BiSbSTeSe in Cm | DFT (LDA) (remark: doubtful: the k-points may have missed a band edge, or a crossing of bands) | calculated smallest direct gap 0.358 eV
stibnite antimony(III) sulfide in Pnma | HSE06+D3(BJ) | calculated smallest direct gap 1.984 eV [expt.: smallest direct gap = 1.72 eV (single crystal, direct, optical absorption)]